With HSE06, we obtain for the (001) surface of HfZr4C4N (I4/mmm) (11.6 Å film) a work function Φ of 3.57 eV. With r2SCAN, we obtain for the (110) facet of MoV2Ti (F-43m) (8.6 Å slab) a work function Φ of 4.61 eV. With optB88-vdW, we obtain for a thin (100)-oriented layer of Pt2MgCa2 (≈9 Å thick, Ca → Sr substitution at the outermost Ca sites) a work function Φ of 2.09 eV. With LDA, we obtain for the (110) facet of ZnCa4Sr3 (P4/mmm) (11.0 Å slab) a work function Φ of 1.50 eV. Calculations on the (110) facet of AuCa2Sr (P4mm) (5.3 Å slab) with r2SCAN yield a work function Φ of 2.60 eV. Calculations on the (11-20) facet of Sn2NiBa (R-3m) (6.5 Å slab) with PBEsol yield a work function Φ of 3.37 eV. Calculations on the (111) facet of Ni3Rh (Pm-3m) (8.2 Å slab) with HSE06 (remark: doubtful: the run may have ended in a false, metastable or unconverged electronic or spin state) yield a work function Φ of 4.25 eV. With HLE16, we obtain for the (11-20) facet of Nb2ZrBaO8 (P-3m1) (8.8 Å slab) a work function Φ of 6.01 eV. Calculations on the (100) facet of Sn2ZnLu (P4/nmm) (6.4 Å slab) with HSE06 yield a work function Φ of 4.34 eV. Calculations on the (110) facet of Al2Co3Mg (P4/mmm) (6.1 Å slab) with r2SCAN (remark: doubtful) yield a work function Φ of 4.37 eV. Calculations on the (11-20) facet of Ag2LaMg (P6_3/mmc) (9.6 Å slab) with PBEsol yield a work function Φ of 3.38 eV. With r2SCAN+SOC, we obtain for the (11-20) facet of SnSc2N (P6_3/mmc) (8.2 Å slab) a work function Φ of 3.23 eV. With HSE06, we obtain for the (100) surface of CeIrGe3 (I4mm) (4.4 Å film) (remark: doubtful) a work function Φ of 4.59 eV. Calculations on the (010) facet of ordered Ba0.5Sr0.5Ge (Pmc2_1) (12.5 Å slab) with PBEsol yield a work function Φ of 2.55 eV. With HSE06, we obtain for the (110) facet of InNiSc2 (P4/mmm) (11.2 Å slab) a work function Φ of 3.75 eV. With HSE06, we obtain for a thin (0001)-oriented layer of Co5Ru2 (around 14 Å thick, {111} surface in the parent cubic setting, substitutional Fe on the outermost Ru sites) a work function Φ of 4.65 eV. Calculations on the (110) facet of NiMoTi2 (P4/mmm) (8.7 Å slab) with optB88-vdW yield a work function Φ of 3.94 eV. With PBEsol, we obtain for the (101) facet of IrZr2 (I4/mcm) (6.4 Å slab) a work function Φ of 3.91 eV. Calculations on the (100) facet of PdY3 (Pnma) (3.5 Å slab) with HSE06 yield a work function Φ of 2.51 eV. With r2SCAN+rVV10+SOC, we obtain for the (110) facet of ordered Hf0.5Zr1.5Au (P4mm) (6.9 Å slab) a work function Φ of 3.91 eV. With HSE06, we obtain for the (10-10) facet of InPt2Ba (P6_3/mmc) (4.0 Å slab) a work function Φ of 2.51 eV. With r2SCAN+D3(BJ), we obtain for an ultrathin sheet of TiTe5 (Cmcm) (1 layer thick) a work function Φ of 4.44 eV. In experiments on Ta (Im-3m), the work function is 4.12 eV (thermionic cathode material). Calculations on the (0001) surface of Ta (P63/mmc) (5.0 Å film) with PBEsol yield a work function Φ of 3.50 eV. Calculations on the (001) surface of MnB (Cmcm) (8.8 Å film) with r2SCAN yield a work function Φ of 4.53 eV. Calculations on the (001) surface of In2BiTe (Cmcm) (12.4 Å film) with PBEsol yield a work function Φ of 4.08 eV. Calculations on the (110) surface of TiMoN (I41md) (7.4 Å film) with r2SCAN yield a work function Φ of 3.46 eV. Calculations on the (100) facet of PtLaBN (P4/nmm) (5.7 Å slab) with r2SCAN+SOC yield a work function Φ of 2.96 eV. With r2SCAN, we obtain for the (100) facet of Al2Pd5La (I4/mmm) (8.3 Å slab) a work function Φ of 3.99 eV. With r2SCAN+rVV10, we obtain for the (100) facet of Ga2Mn2Sc2C (C2/m) (4.3 Å slab) a work function Φ of 3.89 eV. With HSE03, we obtain for the (110) facet of ZnPt4Fe (P4/mmm) (3.9 Å slab) a work function Φ of 5.17 eV. With r2SCAN+SOC, we obtain for the (10-10) surface of La4AgZn2Al (R-3m) (6.1 Å film) a work function Φ of 3.02 eV. Calculations on a thin (110)-oriented layer of CuNi2Sb (approximately 10 Å thick) with r2SCAN yield a work function Φ of 4.67 eV.